First-principles data

When the Mg_Ga-Mg_Ga complex in α-GaN (charge -1, spin 1/2, about Cs symmetry, nucleus: Ga with 4 N at 1.91 to 1.96 Å, 3.7 Å from the atom with the most spin, mean of 2 alike) is calculated with PBEsol on HSE06 geometries, the quadrupole coupling eQVzz/h of ⁶⁹Ga is -11.3 MHz and the net spin on the atom (in its Voronoi cell) is -0.001 electrons.
When an O atom (bonded to 1 Ga and 3 Zn; 2.79 Å from the defect) at interstitial H (charge +1; as a hydroxyl; nearest metals In at 2.4 Å, Zn at 2.4 Å, Zn at 2.5 Å, Zn at 2.6 Å and Zn at 2.7 Å) in amorphous In-Ga-Zn oxide (In:Ga:Zn = 2:1:3) is calculated with HSE06 on r²SCAN geometries (remark: such values missed their lab check; a learned potential made the glass; the sign means little, as η is near 1), the quadrupole coupling C_Q of ¹⁷O is -3.02 MHz.
When Re_2 cluster on the clean W-terminated WC(0001) surface (lowest form found, unreacted with the surface) is calculated with r²SCAN+rVV10 (remark: this method missed its lab check), the binding energy per atom against isolated adatoms (positive if bound) is -0.03 eV, the energy to detach one atom as an isolated adatom is -0.06 eV, the energy per atom relative to the bulk metal is 1.72 eV and the binding energy per atom against free atoms (positive if bound) is 6.24 eV.
When PtF₆ + SiH₂I₂ → PtF₅I + SiH₂FI (gas-phase ligand exchange) is calculated with r²SCAN-D4//ωB97X-D3(BJ) (remark: not checked against measurements; DFT didn't confirm the whole path; strong spin-orbit coupling is left out), the transition-state enthalpy at 298 K (relative to the separated reactants, triplet path, step 2 of 2) is -131.9 kJ/mol.
When substitutional Pd at the Si site 2.1 Å below the Sc-terminated ScSi(010) surface (axes c < a < b) is calculated with rev-vdW-DF2 (remark: this method missed its lab check on pure metals), the substitution energy (Pd taken from solid Pd, Si returned to solid Si) is 0.35 eV.
We ran LAK on r²SCAN geometries on an O atom (bonded to 4 In at 2.10 to 2.46 Å) in amorphous In-Zn oxide (In:Zn = 5:1) (defect-free, quenched sample 6) (remark: such values missed their lab check; a learned potential made the glass) and found that its quadrupole coupling C_Q of ¹⁷O is 3.75 MHz.
When adsorbed NH₂ on Ir(111) (cyclopentadienyl precoverage 1.2 nm⁻²) (1.61 nm² cell) is calculated with r²SCAN+rVV10//rev-vdW-DF2 (remark: the same calculation in rev-vdW-DF2 missed its lab check on clean surfaces), the formation energy (against NH3(g) and H2(g)) is -0.42 eV.
We ran HSE06 on r²SCAN geometries on an O atom (bonded to 1 In, 1 Ga and 1 Zn; 3.26 Å from the defect) at interstitial H (charge -1; as a hydroxyl; nearest metals Zn at 2.4 Å, Zn at 2.5 Å, Ga at 2.9 Å, Ga at 3.2 Å and In at 3.3 Å) in amorphous 3:1:2 indium-gallium-zinc oxide (remark: such values missed their lab check; a learned potential made the glass; it may ionize in a larger cell; metals trap two of the electrons, and in HSE06 such forms are almost never as stable as charge +1; includes a lasting rearrangement of the glass) and found that its quadrupole coupling C_Q of ¹⁷O is 5.20 MHz.